Calculated properties

We ran r2SCAN on Al4GaP5 (Imm2) and found that its RMS atomic displacement (P, a axis, 298 K) is 0.078 Å, its root-mean-square displacement of phosphorus atoms along b at 298 K is 0.079 Å and its rms thermal displacement of P atoms parallel to c at 298 K is 0.079 Å.

When lithium iron nitride (Ibam) is calculated with r2SCAN, the RMS atomic displacement (Li, a axis, 298 K) is 0.106 Å, the root-mean-square displacement of lithium atoms along b at 298 K is 0.099 Å, the rms thermal displacement of Li atoms parallel to c at 298 K is 0.110 Å, the RMS atomic displacement (Fe, a axis, 298 K) is 0.065 Å, the root-mean-square displacement of iron atoms along b at 298 K is 0.069 Å and the rms thermal displacement of Fe atoms parallel to c at 298 K is 0.057 Å.